formula, case, functional, remark, result
Ga-doped wurtzite Al0.75Sc0.25N with Ga on 8.33% of cation sites, "(0001) film, equibiaxial strain -1%, one SQS realization (Al32Sc12Ga4N48), lowest unconstrained path found for polarization switching in 48 f.u.", r²SCAN+rVV10, -, saddle-point volume per cation site 22.74 Å3; axial ratio c/a at the transition state 1.616; calculated electronic band gap (at the transition state) 3.8 eV
Si3N4, "recoiling Si atom, β-Si3N4 structure, bonded to 4 N, 182-atom cell at 0 K, kicked along [0.23 0.03 -0.26 1], 60° from pointing at a bonded neighbour, on a line that passes 1.2 Å from the N atom 3.4 Å ahead, one trajectory after a recoil of 35.7 eV", r²SCAN molecular dynamics, -, PKA displacement at t = 3.59 fs 0.55 Å; PKA displacement at t = 5.05 fs 0.77 Å; PKA displacement at t = 7.32 fs 1.09 Å; PKA displacement at t = 11.34 fs 1.62 Å; PKA displacement at t = 16.62 fs 2.24 Å; PKA displacement at t = 25.37 fs 2.94 Å
rearranged form of amorphous SiO2 with F, "one impact of a neutral 25 eV H atom, incident along the normal, aimed at a point 0.1 Å from the highest Si atom, on a line that passes 0.89 Å from F 0.8 Å above the top and 0.10 Å from Si 0.4 Å below the top, slab at 0 K, at the moment of the greatest force on the projectile", r²SCAN+rVV10 on r²SCAN geometries, "not checked against measurements; one trajectory, not a mean; a learned potential made the glass", potential energy referenced to the undisturbed surface and a distant projectile 18.67 eV
gaseous MoCp2Cl, name: chlorobis(cyclopentadienyl)molybdenum, ωB97M-V//ωB97X-D3(BJ), not checked against measurements; spin-contaminated, vertical ionization energy 6.38 eV